Simulation summary

| formula | space group | system | method | remark | calculated band gap [eV] | measured |
|---|---|---|---|---|---|---|
| monoclinic KTlCu4Nb2S8 | No. 6 | -1% (100) biaxial strain | DFT-PBEsol | - | 1.5 | - |
| Ga4AlP4As | I-4m2 | - | AM05 | - | 1.4 | - |
| half-Heusler HfPtGe | - | - | r2SCANh | - | 1.7 | - |
| cubic Gd3ScO | No. 221 | +2.4% (001) biaxial strain, out-of-plane dimension fixed | HISS | not the ground state | 0.0 | - |
| tetragonal B2NP | No. 122 | - | GLLB-SC | - | 3.5 | - |
| rhombohedral Ba3Sc4O9 | No. 146 | with the lattice vectors of Ba3Y4O9 | evGW@r2SCAN | - | 5.7 | - |
| WRh4Al3 | P4/mmm | - | r2SCAN+SOC | - | 0.0 | - |
| monoclinic B2AlInPAs3 | No. 8 | - | TASK | - | 0.7 | - |
| chalcopyrite CdSnAs2 | I-42d | -1.5% biaxial strain in the (100) plane, other dimensions held | DFT-HSE06 | - | 0.4 | unstrained CdSnAs2 (chalcopyrite, I-42d): band gap = 0.26 eV |
| monoclinic In2B2N2SbAs | No. 8 | - | HISS | - | 0.0 | - |
| tetragonal Ca2MgNBi | No. 123 | - | MS1 | - | 0.0 | - |
| SrPt5 | P6/mmm | +2.4% biaxial strain in the (10-10) plane, other dimensions held | DFT-HSE06 | - | 0.0 | - |
| RuAl4 | P-6m2 | - | DFT-HSE06 | - | 0.0 | - |
| AgCu2Br4 | I-4 | on the lattice of AgCu2I4 | DFT-HSE06 | - | 0.0 | - |
| triclinic InFeF6 | No. 2 | - | r2SCAN+rVV10 | - | 2.7 | - |
| tetragonal AgLaSn | No. 139 | - | DFT-r2SCAN | - | 0.0 | - |
| monoclinic Na2Cu2ZrSe4 | No. 12 | - | SCAN0 | - | 1.3 | - |
| trigonal YIn2GaN4 | No. 156 | with the lattice vectors of ScIn2GaN4 | TPSSh | - | 1.4 | - |
| hexagonal Cd3BAsO3 | No. 194 | - | DFT-HSE06 | - | 0.0 | - |
| orthorhombic ordered PbGe0.25Sn0.75 | No. 35 | +3.6% axial strain along [001] at fixed cross-section | DFT (LDA) | - | 0.0 | - |
| tetragonal ordered CdSe0.5S0.5 | No. 115 | - | evGW0@r2SCAN | - | 1.7 | - |
| rhombohedral K3Cu3P2 | No. 166 | - | DFT-HSE06 | - | 2.1 | - |
| cubic CrGa4 | No. 229 | - | vdW-DF3-opt1 | - | 0.0 | - |
| tetragonal Mg2YPt2 | No. 139 | - | DFT-r2SCAN | - | 0.0 | - |